Ti2V3CN4 (No. 187) was studied in hybrid DFT (HSE06) (remark: doubtful: it includes the strain energy of another functional's geometry), where its heat of formation equals -1.1 eV atom⁻¹.

Within hybrid DFT (HSE06), Nb2Si (No. 140) is found to have a DOS within ~0.2 eV of EF of 0.451 states/eV per atom.